Simulation summary

compound & space group & case & theory & remark & result \\
\hline
Al2PAs & P1 & - & PBE & - & hole mass (harmonic mean over directions) 0.285 m_e \\
monoclinic ordered GeSe$_{0.5}$Te$_{0.5}$ & P2$_1$/m & - & rev-vdW-DF2 & - & hole mass (harmonic mean over directions) 0.310 m_e \\
monoclinic Bi3 Sb1 Se3 Te3 & Pm & - & LDA & doubtful: the gap is so narrow that the bands may be inverted & hole mass (harmonic mean over directions) 0.100 m_e \\
Sr2ZrTiO6 & P4/m & - & PBEsol & - & hole mass (harmonic mean over directions) 1.233 m_e; shear modulus (Hill average) 102.3 GPa; Young's modulus (Hill average) 254.7 GPa; highest zone-centre vibration of the computed cell 782.0 cm⁻¹; Poisson's ratio (Hill average) 0.245; longitudinal speed of sound in a polycrystal 7.552 km/s \\
rhombohedral Bi1 Ge1 Sc1 Te4 & R3m & isolated sheet, 1 layer & r2SCAN+rVV10 & - & hole mass (harmonic mean over directions) 0.393 m_e \\
orthorhombic RbKS$_3$ (rubidium potassium sulfide) & Cmc2$_1$ & - & PBEsol & - & hole mass (harmonic mean over directions) 2.518 m_e; shear modulus (Hill average) 9.98 GPa; Young's modulus (Hill average) 25.18 GPa; Poisson's ratio (Hill average) 0.261; longitudinal speed of sound in a polycrystal 3.407 km/s; transverse speed of sound in a polycrystal 1.937 km/s \\
monoclinic ScAlInN$_3$ (scandium aluminum indium nitride) & Cc & - & vdW-DF-cx & - & hole mass (harmonic mean over directions) 1.032 m_e \\
monoclinic S1 Sb6 Te8 & C2/m & isolated sheet, 2 layers & PBE+D3(BJ) & - & hole mass (harmonic mean over directions) 0.221 m_e \\
monoclinic ordered Sn$_{0.5}$Si$_{0.5}$O$_2$ & C2 & - & LDA & - & hole mass (harmonic mean over directions) 3.865 m_e \\
CuAgAl2Se4 & I-4 & - & PBE+D3(BJ) & - & hole mass (harmonic mean over directions) 0.455 m_e; shear modulus (Hill average) 16.55 GPa; Young's modulus (Hill average) 45.72 GPa; highest zone-centre vibration of the computed cell 377.4 cm⁻¹; energy of mixing from CuAlSe2 and AgAlSe2 in the I-42d structure 10.21 meV/atom \\
Al5InPAs5 & Pm & - & r2SCAN & - & hole mass (harmonic mean over directions) 0.282 m_e; energy of mixing from In6PAs5 and Al6PAs5 in the Pm structure 13.21 meV/atom \\
rhombohedral ScGaF$_6$ (scandium gallium fluoride) & R$\bar{3}$ & - & PW91 & doubtful & hole mass (harmonic mean over directions) 4.445 m_e \\
monoclinic YCl$_3$ (yttrium chloride) & C2/m & - & LDA & - & hole mass (harmonic mean over directions) 1.379 m_e \\
orthorhombic Ba$_3$Zr$_2$SnO$_9$ (barium zirconium tin oxide) & Cmmm & - & PBE & doubtful & hole mass (harmonic mean over directions) 1.175 m_e \\
trigonal Se1 Te2 Zn3 & P3m1 & - & PBEsol+D3 & - & hole mass (harmonic mean over directions) 0.197 m_e; shear modulus (Hill average) 21.15 GPa; Young's modulus (Hill average) 56.22 GPa; elastic constant C11 88.41 GPa; elastic constant C12 40.55 GPa \\
ZrPtS2Se2 & Pm & sheet, 2 layers & rev-vdW-DF2 & - & hole mass (harmonic mean over directions) 0.662 m_e \\
monoclinic ordered Mg$_{0.6}$Zn$_{0.4}$O & C2/m & - & PBEsol & doubtful & hole mass (harmonic mean over directions) 0.965 m_e \\
monoclinic ZnCdBi$_4$O$_{12}$ (zinc cadmium bismuth oxide) & Pm & - & r2SCAN & doubtful & hole mass (harmonic mean over directions) 9.131 m_e \\
rhombohedral Al3 As3 In2 P2 & R3m & - & PBE+D3(BJ) & - & hole mass (harmonic mean over directions) 0.203 m_e \\
SrCaZnN2 & Cmcm & - & optB88-vdW & doubtful & hole mass (harmonic mean over directions) 0.834 m_e \\
Ga2HfMoO8 & Cm & - & SCAN & - & hole mass (harmonic mean over directions) 3.888 m_e \\
rhombohedral Br2 Cl1 Mg6 P3 & R32 & - & PBEsol & - & hole mass (harmonic mean over directions) 0.596 m_e; shear modulus (Hill average) 15.11 GPa; Young's modulus (Hill average) 41.02 GPa; highest zone-centre vibration of the computed cell 309.4 cm⁻¹; energy of mixing from Mg2PCl and Mg2PBr in the P-6m2 structure -0.044 meV/atom; Poisson's ratio (Hill average) 0.357 \\
trigonal As1 Ca2 Cl1 & P3m1 & - & LDA & doubtful & hole mass (harmonic mean over directions) 0.993 m_e \\
monoclinic ordered SnS$_{1.5}$Se$_{0.5}$ & Cm & isolated sheet, 2 layers & r2SCAN+D3(BJ) & - & hole mass (harmonic mean over directions) 0.480 m_e \\
rhombohedral ScGa$_3$O$_6$ (scandium gallium oxide) & R3 & - & PBEsol & - & hole mass (harmonic mean over directions) 1.843 m_e; energy of mixing from Sc2O3 and Ga2O3 in the R-3c structure 24.19 meV/atom \\
monoclinic Cd2 Hg3 Mg2 Te8 Zn1 & Cm & - & r2SCAN & - & hole mass (harmonic mean over directions) 0.195 m_e; energy of mixing from MgCdHg2Te4 and MgCdZn2Te4 in the Pmm2 structure 1.318 meV/atom \\
rhombohedral CrCl3 & R-3 & - & LDA & doubtful & hole mass (harmonic mean over directions) 2.619 m_e \\
triclinic Al1 B1 Ga3 In1 P6 & P1 & - & r2SCAN & - & hole mass (harmonic mean over directions) 0.274 m_e; highest zone-centre vibration of the computed cell 618.1 cm⁻¹; energy of mixing from InGa3Al2P6 and InGa3B2P6 in the C2 structure 13.90 meV/atom \\
Bi4TeS5 & - & sheet & PBEsol & - & hole mass (harmonic mean over directions) 0.905 m_e; energy of mixing from Bi2Te3 and Bi2S3 as such sheets 54.84 meV/atom \\
orthorhombic ordered Zr$_{0.25}$Hf$_{0.75}$O$_2$ & C222 & - & PBE & doubtful & hole mass (harmonic mean over directions) 1.899 m_e \\
Mg2Zn3CdO6 & Cm & - & r2SCAN & - & hole mass (harmonic mean over directions) 0.786 m_e; energy of mixing from MgZn2O3 and MgCd2O3 in the Cm structure 13.89 meV/atom \\
trigonal ordered Mg$_{0.125}$Zn$_{0.875}$S & P3m1 & - & PBE+D3 & - & hole mass (harmonic mean over directions) 0.458 m_e \\